At the PBEsol level, Ba2PtSe [P4/mmm, no. 123] shows a direction-averaged hole mass mh (harmonic mean) of 0.275 m_0, a modulus of rigidity (Hill average) of 21.20 GPa, an aggregate Young's modulus Y (VRH) of 54.28 GPa, an elastic constant C11 of 67.44 GPa and an elastic constant C12 of 42.55 GPa. According to HSE06, Sc4HfRu [P4/mmm, no. 123] has a lowest optical phonon frequency at Γ (imaginary shown as negative) of 67.80 1/cm. According to PBEsol, CaVZnF6 [P312, no. 149] (+3.6% biaxial strain in the (0001) plane, other dimensions held) has a net magnetization of 0.3 μ_B/atom. According to HSE06, RuCoNiAl3 [P4mm, no. 99] (+1% biaxial strain in the (110) plane) has a V/N of 12 Å3/atom. At the r2SCAN+rVV10 level, NbPd2Al [P4/mmm, no. 123] shows a ρλ figure of merit for basal-plane transport of 7.818 10⁻¹⁶ Ω m² and a ρλ product along [001] of 14.39 10⁻¹⁶ Ω m². At the HSE06 level, LaAgInGa2 [C2, no. 5] shows a calculated band gap of 0.0 eV. At the SCAN level, HfPt2Ga [P63/mmc] (+1.5% biaxial strain in the (11-20) plane) shows a density of states N(E) averaged over approximately EF ± 0.2 eV of 0.362 states/eV per atom. At the rev-vdW-DF2 level, MgCd4S5 [R3m, no. 160] (remark: doubtful: it includes the strain energy of another functional's geometry) shows a formation energy from the elements of -0.9 eV atom⁻¹. According to r2SCAN, CdHg2Se2Te [Imm2, no. 44] (remark: without LO-TO splitting) has a top zone-centre optical mode of 177 1/cm. According to PBEsol, Ir2PdAl3 [P4/mmm, no. 123] has a formation energy from the elements of -0.9 eV atom⁻¹. According to HSE06, Cs3RbNa2As2 [P3m1] has a formation energy from the elements of -0.4 eV atom⁻¹. At the r2SCAN level, Pd2B [Pnnm, no. 58] (-3.6% biaxial strain in the (100) plane, other dimensions held) shows an average distance from each atom to its closest neighbor of 2.068 Å, a minimum first-shell coordination distance d_min of Pd of 2.068 Å and a maximum first-shell bond length around palladium of 2.082 Å.